Calculated properties

## thermal atomic layer deposition of PtSi on the silicon-terminated PtSi(011) surface (lattice parameters b < a < c) from PtCl2(CO)2 followed by SiHCl3 and then H2, doses: 10 Pa for 2 s then 100 Pa for 10 s then 100 Pa for 10 s, with 5 s purges
a mean-field microkinetic model on rev-vdW-DF2 (worse than guessing on published processes) results
remark: this model missed its lab check; growth from the precursor alone may be false; the model has no sink for the precursor's carbon, so any that stays limits growth; some by-products' volatility is assumed; saturation is unsure, as dense layers rebuild the surface; no growth of PtSi, with solid C favoured; that may be false, as this functional puts deposition too far uphill; not yet steady
net growth per cycle (GPC) of Pt at 100 °C: 0.00 atoms/nm²
net growth per cycle (GPC) of Si at 100 °C: 0.00 atoms/nm²
net growth per cycle (GPC) of Pt at 200 °C: 0.031 atoms/nm²
net growth per cycle (GPC) of Si at 200 °C: 0.016 atoms/nm²